First-principles data

According to RPBE on r2SCAN+rVV10 geometries, a shorted capacitor of polar (Pca21) Hf0.5Zr0.5O2 (001) between W(110) electrodes (8 cation planes thick, ordered alloy, bcc W strained to fit the film, abrupt single-domain model, polarization counted from cubic fluorite, with 1/6 O removed for each outermost cation at its top interface, polarized away from the top interface) (remark: not checked against measurements) has an out-of-plane electric field in the film (negative if it opposes the polarization) of 1.7 MV/cm.

According to TASK on r2SCAN+rVV10 geometries, a shorted PbTiO3 FeCAP (P4mm phase, (001) orientation) with SrO-terminated SrRuO3(001) on both sides (17 cation planes thick, ending in TiO2, cubic perovskite SrRuO3 strained to fit the film, abrupt single-domain model, with Zr in place of all the outermost cations at its top interface, polarized toward the top interface) (remark: not checked against measurements; sensitive to spin; a band edge is near the Fermi level in r2SCAN+rVV10, so carriers may spill into the film) has an out-of-plane electric field in the film (negative if it opposes the polarization) of -5.1 MV/cm.

At the LDA on r2SCAN+rVV10 geometries level, a polar Pca2_1 HfO2(001) slab between the Nb faces of two NbN(111) electrodes shorted together (8 cation planes thick, rock-salt NbN strained to fit the film, abrupt single-domain model, polarization counted from cubic fluorite) (remark: not checked against measurements) shows an out-of-plane electric field in the film (negative if it opposes the polarization) of 3.5 MV/cm.

According to RPBE on r2SCAN+rVV10 geometries, a wurtzite Al0.67Sc0.33N(0001) film sandwiched between two Pd(111) electrodes under short-circuit boundary conditions (8 cation planes thick, ordered alloy with zigzag chains of the rarer cation, fcc Pd strained to fit the film, abrupt single-domain model) (remark: not checked against measurements) has an out-of-plane electric field in the film (negative if it opposes the polarization) of -1.4 MV/cm.

According to PBEsol on r2SCAN+rVV10 geometries, a wurtzite AlN(0001) film sandwiched between two Mo(110) electrodes under short-circuit boundary conditions (12 cation planes thick, bcc Mo strained to fit the film, abrupt single-domain model) (remark: not checked against measurements) has an out-of-plane electric field in the film (negative if it opposes the polarization) of 2.2 MV/cm.

According to RPBE on r2SCAN+rVV10 geometries, a slab of Pca2_1 Hf0.5Zr0.5O2(001) in contact on both sides with the Si face of short-circuited CoSi2(001) electrodes (12 cation planes thick, ordered alloy, fluorite-type CoSi2 strained to fit the film, abrupt single-domain model, polarization counted from cubic fluorite) (remark: not checked against measurements; the electrode is strained by up to 5.1%) has an out-of-plane electric field in the film (negative if it opposes the polarization) of -0.1 MV/cm.

According to PBEsol on r2SCAN+rVV10 geometries, a shorted capacitor of wurtzite Al0.67Sc0.33N (0001) between V(001) electrodes (8 cation planes thick, ordered alloy with zigzag chains of the rarer cation, bcc V strained to fit the film, single domain) (remark: not checked against measurements; the electrode is strained by up to 5.4%; an interface reacted; a band edge is near the Fermi level in r2SCAN+rVV10, so carriers may spill into the film) has an out-of-plane electric field in the film (negative if it opposes the polarization) of -4.2 MV/cm.

At the TASK on r2SCAN+rVV10 geometries level, a tetragonal P4mm BaTiO3(001) ferroelectric capacitor with Pt(001) electrodes under short-circuit boundary conditions (25 cation planes thick, ending in TiO2, fcc Pt strained to fit the film, abrupt single-domain model) (remark: not checked against measurements; carriers spilled into the film in r2SCAN+rVV10, so barriers and fields reflect a pinned band edge, not the interface) shows an out-of-plane electric field in the film (negative if it opposes the polarization) of -1.5 MV/cm.

At the PBEsol in Quantum ESPRESSO on r2SCAN+rVV10 geometries level, a slab of Pca2_1 HfO2(001) in contact on both sides with the Ni face of short-circuited NiSi2(001) electrodes (8 cation planes thick, fluorite-type NiSi2 strained to fit the film, abrupt single-domain model, polarization counted from cubic fluorite) (remark: not checked against measurements; the electrode is strained by up to 6.7%) shows an out-of-plane electric field in the film (negative if it opposes the polarization) of 0.9 MV/cm.

According to PBEsol on r2SCAN+rVV10 geometries, a shorted capacitor of polar (Pca21) ZrO2 (001) between SrO-ended SrVO3(001) electrodes (8 cation planes thick, cubic perovskite SrVO3 strained to fit the film, abrupt single-domain model, polarization counted from cubic fluorite) (remark: not checked against measurements; the electrode is strained by up to 6.3%; sensitive to spin) has an out-of-plane electric field in the film (negative if it opposes the polarization) of 1.2 MV/cm.

According to r2SCAN+rVV10, a shorted thin-film capacitor of wurtzite-structured Ga0.67Sc0.33N(0001) with N-terminated TaN(111) as top and bottom electrodes (8 cation planes thick, ordered alloy with zigzag chains of the rarer cation, rock-salt TaN strained to fit the film, abrupt single-domain model) (remark: not checked against measurements; the electrode is strained by up to 6.5%; an electrode reconstructed) has an out-of-plane electric field in the film (negative if it opposes the polarization) of -1.8 MV/cm.

According to PBEsol on r2SCAN+rVV10 geometries, a polar Pca2_1 Hf0.5Zr0.5O2(111) slab between the W faces of two WN(0001) electrodes shorted together (6 cation planes thick, ordered alloy, NiAs-type WN strained to fit the film, abrupt single-domain model, polarization counted from cubic fluorite) (remark: not checked against measurements) has an out-of-plane electric field in the film (negative if it opposes the polarization) of 3.9 MV/cm.

According to RPBE on r2SCAN+rVV10 geometries, (0001)-oriented wurtzite-type AlN between Co(0001) electrodes at zero bias (8 cation planes thick, hcp Co strained to fit the film, abrupt single-domain model) (remark: not checked against measurements; an electrode reconstructed) has an out-of-plane electric field in the film (negative if it opposes the polarization) of 0.7 MV/cm.

According to RPBE on r2SCAN+rVV10 geometries, a tetragonal P4mm PbTiO3(001) ferroelectric capacitor with Pd(001) electrodes under short-circuit boundary conditions (16 cation planes thick, ending in TiO2 below and PbO above, fcc Pd strained to fit the film, abrupt single-domain model, polarized toward the top interface) (remark: not checked against measurements) has an out-of-plane electric field in the film (negative if it opposes the polarization) of -1.5 MV/cm.

According to RPBE on r2SCAN+rVV10 geometries, a shorted FeCAP made of (001)-oriented Pca21 Hf0.5Zr0.5O2 and Re(0001) electrodes (8 cation planes thick, ordered alloy, hcp Re strained to fit the film, abrupt single-domain model, polarization counted from cubic fluorite) (remark: not checked against measurements; the electrode is strained by up to 5.5%) has an out-of-plane electric field in the film (negative if it opposes the polarization) of 3.2 MV/cm.

At the RPBE on r2SCAN+rVV10 geometries level, a polar Pca2_1 HfO2(001) slab between the C faces of two TaC(111) electrodes shorted together (8 cation planes thick, rock-salt TaC strained to fit the film, single domain, polarization counted from cubic fluorite) (remark: not checked against measurements; an electrode reconstructed; an interface reacted) shows an out-of-plane electric field in the film (negative if it opposes the polarization) of 2.5 MV/cm.